Task: estimate the r2SCAN+rVV10 result for C6H5N2NaO6 [C2].
Answer: elastic constant C46 2.2 GPa

Task: estimate the r2SCAN result for CdSbS2Br [C2/m].
Answer: elastic constant C44 18.4 GPa, elastic constant C55 18.5 GPa, elastic constant C66 24.8 GPa, elastic constant C15 2.7 GPa, elastic constant C25 3.3 GPa and elastic constant C35 -0.4 GPa

Q: What does r2SCAN give for Ag5Au4Sb [P-1]?
A: The elastic constant C11 is 156 GPa, the elastic constant C12 is 92.1 GPa, the elastic constant C13 is 97.7 GPa, the elastic constant C22 is 140 GPa, the elastic constant C23 is 99.4 GPa and the elastic constant C33 is 140 GPa.

Task: estimate the r2SCAN result for SrPd3Hf4O12 [Im-3].
Answer: elastic constant C11 382 GPa, elastic constant C12 134 GPa and elastic constant C44 86.2 GPa